Crystal & Space group & Case & Theory & Remark & Result \\
\hline
α-quartz SiO2 & P3221 & Ge on Si's site next to Sn on Si's site, charge -1, spin 1/2, about C1 symmetry, nucleus: Sn with 4 O at 1.97 to 2.08 Å, part of the defect and with the most spin & r2SCAN on HSE06 geometries & a lower, rearranged state exists; the isotropic part lacks core polarization & isotropic ¹¹⁹Sn hyperfine coupling constant A_iso -13823 MHz; ¹¹⁹Sn dipolar hyperfine coupling T (A∥ = a_iso + 2T) -165 MHz \\
Mn diffusion along the symmetric tilt grain boundary of hcp Ru with boundary plane (10-11) and tilt axis [1-210] & - & - & GGA-PBEsol & the same calculation in r2SCAN missed its lab check & Ea along [1-210], with any defect formation energy included 4.36 eV; Ea along [10-1-2], with any defect formation energy included 5.00 eV; change in diffusion activation energy from bulk to boundary (direction of lowest activation energy) -0.91 eV; activation energy in the easiest direction minus the bulk value, plus the segregation energy -1.23 eV \\
a-InZnO (In:Zn = 5:1) & - & In atom (with a share of the trapped electrons; neighbours O at 2.13, 2.18, 2.29 and 2.38 Å; nearest metal In at 2.83 Å; 3.25 Å from the defect) at interstitial H (charge -1; as a hydroxyl; nearest metals In at 2.4 Å, Zn at 2.5 Å, In at 2.7 Å, In at 2.9 Å and In at 2.9 Å) & LAK on r2SCAN geometries & such values missed their lab check, which had only other elements; a learned potential made the glass; it may ionize in a larger cell; metals trap two of the electrons, and in HSE06 such forms are almost never as stable as charge +1 & ¹¹⁵In C_Q -316 MHz; EFG asymmetry parameter η 0.80 \\
amorphous In-Ga-Zn oxide (In:Ga:Zn = 2:1:2) & - & O atom (neighbours In at 2.12 Å (which has 5 O), In at 2.13 Å (5 O), In at 2.27 Å (4 O); 4.45 Å from the defect) at an O vacancy holding one H (charge 0; as H on metal; the missing O was bonded to 1 In and 3 Zn; nearest metals Zn at 1.8 Å, Zn at 2.3 Å, Zn at 2.3 Å, In at 3.1 Å and Zn at 3.6 Å) & r²SCAN & a learned potential made the glass; this form is never the stable one in HSE06 & l = 0 component of the spin population in the atom's PAW augmentation sphere 0.007 electrons; p spin population ρp inside the atom's PAW sphere 0.067 electrons \\